Computed values

The ligand transfer F* + HCl → Cl* + HF, which hands Cl to a top Al atom (originally bonded to 2 O and 2 F) on a-Al<sub>2</sub>O<sub>3</sub> with an areal fluorine density of 7.2×10¹⁴ cm⁻² (1.11 nm² slab cell) was studied in r2SCAN+rVV10 (remark: one patch of a glass that a learned potential made; the surface is metastable, as it has a lower form), where its TS Bader partial charge on the reacting Al atom equals 2.60 e, its TS Bader partial charge on the reacting F atom equals -0.79 e, its TS Bader partial charge on the reacting H atom equals 0.58 e and its TS Bader partial charge on the reacting Cl atom equals -0.64 e.